{"formula": "iodine transfer from SiBrI2* to the Sc/Si-terminated ScSi(010) surface (c < a < b axis convention) to give SiBrI* and I*", "xc": "harmonic transition-state theory on RPBE//rev-vdW-DF2", "remark": "further bonds break past the saddle", "base-10 logarithm of the forward reaction rate constant in s⁻¹ at 200 °C": 11.7, "base-10 logarithm of the forward reaction rate constant in s⁻¹ at 300 °C": 11.8, "base-10 logarithm of the forward reaction rate constant in s⁻¹ at 400 °C": 11.9, "common logarithm of the rate constant of the back reaction in s⁻¹ per site, at 300 °C and unit coverages": 1.3}
{"formula": "diamond cubic Si", "case": "(C_Si + Sb_Si) complex, total magnetic moment 1 μB for q = 0 and 0 μB for q = -1", "xc": "r²SCAN", "remark": "one charge would lose its carrier to a band; such barriers missed their lab check, and real ones can be far lower", "classical thermal barrier for electron capture from the 1D configuration-coordinate model, starting charge state 0 [eV]": 0.08}
{"formula": "hydroxylated α-Al2O3(0001), with 15.3 bridging OH per nm²", "case": "band of the antisymmetric deformation of CH3 bonded to C (2 modes per cell) at the reacting site after the step O-SiMe3* + ZnEt2 → O-ZnEt* + SiMe3Et (earlier: SiMe3(NMe2) binds at O-H and loses NMe2 as HNMe2), 1.4 nm² cell", "xc": "rev-vdW-DF2", "remark": "not checked against measurements; the product may have lower forms", "absolute IR intensity A per cell (E-field perpendicular to the surface) [km/mol]": 1.4}
{"formula": "amorphous Ga-Zn oxide (Ga:Zn = 1:5)", "case": "Zn atom (bonded to 4 O; 3.31 Å from the defect) at interstitial H (charge -1; as a hydroxyl; nearest metals Zn at 2.4 Å, Zn at 2.4 Å, Zn at 2.5 Å, Ga at 2.6 Å and Zn at 2.8 Å)", "xc": "r²SCAN", "remark": "not checked against measurements; a learned potential made the glass; metals trap two of the electrons, and in HSE06 such forms are almost never as stable as charge +1; without the cell's charged background, about 0.2 eV higher per unit of positive charge; with the core hole its sign may differ", "initial-state Zn 1s core-level binding energy shift relative to the Zn average in the defect-free film [eV]": 0.01, "initial-state ΔBE(Zn 1s) vs. the same atom without the defect [eV]": 0.00}
{"formula": "Si interstitial near the SiO2/Si3N4 interface", "case": "2.3 Å into the amorphous Si3N4 from interface 1, bonded to 2 N at charge +2, bonded to 1 N + 3 Si at charge -2, Fermi level at the VBM of amorphous Si3N4, against Si", "xc": "r²SCAN", "remark": "one site in one model; its rebonding leaves an atom further out short of a bond; not converged with the cell's size; not checked against measurements", "E_form(q = +2) [eV]": 0.32}
{"formula": "SiHCl3* dissociation into SiHCl2* and Cl* on the Si-terminated (112) surface of tetragonal MoSi2 with 12.1 preadsorbed O atoms per nm²", "case": "slab cell with a surface area of 1.24 nm²", "xc": "harmonic transition-state theory on optB88-vdW//rev-vdW-DF2", "remark": "the same calculation in rev-vdW-DF2 missed its lab check on clean surfaces' barriers; the surface itself rearranges; the layer has a lower arrangement that the search missed; may include a further rebuilding of the surface; the barrier may be too low, as DFT didn't follow the whole path", "base-10 logarithm of the forward reaction rate constant in s⁻¹ at 200 °C": -0.2, "base-10 logarithm of the forward reaction rate constant in s⁻¹ at 300 °C": 2.0, "base-10 logarithm of the forward reaction rate constant in s⁻¹ at 400 °C": 3.6, "common logarithm of the rate constant of the back reaction in s⁻¹ per site, at 300 °C and unit coverages": 0.8}
{"formula": "Cu", "sg": "Fm-3m", "case": "(100) cleavage through a layer of substitutional Sn on Cu sites, 3.92 Sn atoms/nm² (1 per 4 primitive in-plane cells), charge-neutral supercell, cleavage plane between atomic layers 1.79 Å apart, Sn in the crystal prior to cleavage", "xc": "r²SCAN", "remark": "estimated from the stress that remains", "out-of-plane expansion at the sheet [angstrom]": 0.32}
{"formula": "clean Mo(110) surface", "case": "band of the antisymmetric stretch of H bonded to Mo and Si (mixed with the symmetric stretch of H bonded to Mo and Si; 2 modes per cell) at the reacting site after the step SiH4 → SiH3* + H*, 1.1 nm² per periodic cell", "xc": "r2SCAN+rVV10", "remark": "such values missed their lab check in r2SCAN+rVV10; the product may have lower forms", "ω_harm (intensity-weighted mean) [1/cm]": 1042, "ω_harm (D in place of H) [1/cm]": 748}
{"formula": "shorted metal-ferroelectric-metal structure of Pca2_1 Hf0.5Zr0.5O2(001) with W(110) as top and bottom electrodes", "case": "8 cation planes thick, ordered alloy, bcc W strained to fit the film, single domain, polarization counted from cubic fluorite, with Sn in place of all the outermost cations at its top interface, polarized toward the top interface", "xc": "r2SCAN+rVV10", "remark": "not checked against measurements; an interface reacted", "change in the top electron barrier on going from the stoichiometric to the off-stoichiometric interface [eV]": 0.37}
{"formula": "CH4 adsorbed on α-cristobalite SiO2(101) with 4.9 Cl per nm²", "case": "coverage 0.61 per nm², intact", "xc": "r2SCAN+rVV10", "sum of the net atomic Bader charges over the adsorbate [e]": 0.00, "vacuum energy level shift on adsorption [eV]": -0.03}
{"formula": "reaction Al(Me-amd)Cl2* → AlCl2* + Me-amd* on Al/Cu-terminated η2-CuAl(001) (axes b < c < a)", "case": "Me-amd: N,N'-dimethylacetamidinate", "xc": "r2SCAN+rVV10//rev-vdW-DF2", "remark": "this method puts whole depositions too far uphill", "energy of reaction with all species adsorbed separately [eV]": -0.02}
{"formula": "N1 Ta1", "sg": "P-62m", "case": "vacancy-assisted zinc migration, occupying the Ta lattice site, associated with a missing Ta atom", "xc": "RPBE on r2SCAN geometries", "remark": "not checked against measurements; may not be converged with the cell's size", "solute–vacancy binding enthalpy at 0 K (positive when the pair is bound) [eV]": -0.30}
{"formula": "bare Co(0001)", "case": "C atom (bonded to H, 2 C and Mo; C-C 1.45 to 1.46 Å, C-Mo 2.23 Å) of intact adsorbed Mo(C6H6)2, coverage 1.19 per nm²", "xc": "PBEsol ΔSCF on r2SCAN+rVV10 geometries", "remark": "its lab check passed, but had no case like this; partly dissociated, with a bond stretched by over 18%", "C 1s core-level binding energy relative to EF (calibrated against one experimental peak) [eV]": 283.89}
{"formula": "gas-phase reaction ZrF4 + HBr → ZrBrF3 + HF", "xc": "ωB97X-D3(BJ)", "length of the newly formed Zr–Br bond in the first product [angstrom]": 2.49, "Mayer bond order of the new Zr-Br bond in the first product": 1.02, "Hirshfeld partial charge on the Zr atom of the first product [e]": 0.92, "r_H–F (new bond in product 2) [angstrom]": 0.93, "H-F Mayer BO (bond formed, product 2)": 0.97}
{"formula": "bare Ru(0001)", "case": "one impact of a neutral 50 eV Ar atom, incident along the normal, on a line that passes 1.49 Å from Ru at the top and 1.54 Å from Ru at the top, slab at 0 K, depths below the host's highest atom, negative above it", "xc": "r2SCAN molecular dynamics", "remark": "one trajectory, not a mean", "instantaneous separation r between the projectile and its nearest neighbour at 0.8 fs [angstrom]": 4.10, "instantaneous separation r between the projectile and its nearest neighbour at 5 fs [angstrom]": 3.50, "instantaneous separation r between the projectile and its nearest neighbour at 9.2 fs [angstrom]": 2.93, "instantaneous separation r between the projectile and its nearest neighbour at 13.4 fs [angstrom]": 2.39, "instantaneous separation r between the projectile and its nearest neighbour at 17.8 fs [angstrom]": 1.94, "instantaneous separation r between the projectile and its nearest neighbour at 22.7 fs [angstrom]": 1.65}
{"formula": "an intermediate of the gas-phase ligand exchange IrCl(CO)3 + SiH(CH3)3 → IrH(CO)3 + SiCl(CH3)3", "case": "singlet, whose only reacting bonds are the old Ir-Cl and the new Ir-H", "xc": "PBE0-D3(BJ)//ωB97X-D3(BJ)", "remark": "not checked against measurements", "H_rel (298 K, separated reactants as zero) [kJ mol⁻¹]": -61.9}
{"formula": "bare, unpassivated (100) TiN", "case": "W atom (in F5W; bonded to 5 F, and to N of the surface) of the adsorbed product of the step WF6 → WF5* + F*, surface coverage 0.86 nm⁻²", "xc": "r2SCAN+rVV10", "remark": "the program warned about the relaxation's electronic state; the product may have lower forms", "W-F bond length (min) [angstrom]": 1.88, "largest bond length d(W–F) [angstrom]": 2.03, "distance from adsorbate W to the bonded surface N atom [angstrom]": 2.01, "height above the topmost non-hydrogen atom of the adsorbate-free surface [angstrom]": 2.0}
{"formula": "intermediate complex on the reactant side of the transition state for the gas-phase insertion TaI5 + SiHCl → Ta(SiHClI)I4", "case": "spin multiplicity 1", "xc": "ωB97M-V//ωB97X-D3(BJ)", "remark": "not checked against measurements", "H_rel (298 K, separated reactants as zero) [kJ mol⁻¹]": -114.9}
{"formula": "vapor-phase conversion of RhH(PF3)3 into RhH(SiH2Cl)Cl(PF3)3 via SiH2Cl2 oxidative addition", "xc": "transition-state theory with Eckart tunneling on ωB97M-V//ωB97X-D3(BJ)", "remark": "this method missed its lab check on rates; may be far slower at low pressure", "high-pressure-limit log₁₀(reaction efficiency per collision) at 100 °C": -10.7, "high-pressure-limit log₁₀(reaction efficiency per collision) at 200 °C": -9.9, "high-pressure-limit log₁₀(reaction efficiency per collision) at 300 °C": -9.4, "high-pressure-limit log₁₀(reaction efficiency per collision) at 400 °C": -9.0}
{"formula": "a Si dangling bond (backed by three Si) near the interface of HfSiO4 on Si(001)", "case": "0.5 Å into the Si from interface 2, the lower (001) face of Si against HfSiO4, total charge 0, reaction: Si-H + H′2 → Si-H′ + HH′", "xc": "HISS", "remark": "one path at one site in one model; the same calculation in HSE06 missed its lab check", "forward barrier height [eV]": 2.64, "reverse barrier [eV]": 2.67, "ΔE = E_final − E_initial [eV]": -0.03}
{"formula": "SH-treated C dangling bond (Si3 back-bonded) near the SiO2/4H-SiC interface on the polar faces", "case": "1.0 Å from the SiO2/4H-SiC(000-1) C-face interface (interface 2), on the 4H-SiC side", "xc": "r²SCAN", "remark": "one site in one model; one charge is only metastable; a lower structure may be missing; a nearby site is lower; a lower state of another sort isn't counted; its depth differs with its charge; the same calculation in HSE06 missed its lab check", "Et − Ev (+1/0), 4H-SiC [eV]": -0.03}
{"formula": "W(CO)3_ads on tungsten (110)", "xc": "rev-vdW-DF2", "remark": "this method missed its lab check", "E_f (vs. W(s), CH4(g), H2O(g), H2(g)) [eV]": 2.56}
{"formula": "a vacancy of O at the 180° domain wall on (010) in polar orthorhombic (Pca21) Hf0.5Zr0.5O2", "case": "with the tetragonal pattern kept and the polar layers in register, cations ordered in planes that alternate along c, at -1% biaxial strain across the polar axis, charge 0, defect at (0.25, 0.75, 0.25) of the non-polar parent's cell, 3-fold O site, one defect per 53 Å² of wall, wall moving with oxygen staying in its cation tetrahedron", "xc": "r2SCAN on r2SCAN+rVV10 geometries", "remark": "not checked against measurements", "domain-wall propagation barrier in the absence of the defect, at equal wall area [eV]": 0.116}
{"formula": "rocksalt ZnO with 4 Zn replaced by Be in a supercell of 16 formula units", "case": "SG P1, 1 SQS cell, unstressed, pc axes a ≤ b ≤ c", "xc": "r2SCAN+rVV10", "remark": "this method missed its lab check; the rock-salt cell is probably only metastable; the rock-salt cell is far from its ideal form; functionals give different forms of the rock-salt cell", "frequency of the soft mode polarized along a [1/cm]": 61, "soft phonon frequency for polarization along b [1/cm]": 61, "ω_soft (E ∥ c) [1/cm]": 61, "fractional soft-mode contribution to ε_ion along a": 0.08, "soft-mode fraction of the ionic dielectric constant along b": 0.22, "soft-mode fraction of the ionic dielectric constant along c": 0.41}